First-principles data

Within r2SCAN, from the optical spectrum, Pd$_4$PtSeZn [P4/mmm, #123] is found to have a ħω_p (Drude) of 2.55 eV. Chevrel-phase Mo$_6$NaSe$_8$ (wavelength: 555, thickness: 200) was studied in PBEsol, from the optical spectrum, where its ħω_p (Drude) equals 1.51 eV. Within r2SCAN, from the optical spectrum, D022 TaAl3 [I4/mmm] is found to have a ħω_p (Drude) of 1.98 eV. Within r2SCAN, from the optical spectrum, LiBa2OsO6 [Fm-3m] is found to have a ħω_p (Drude) of 1.14 eV.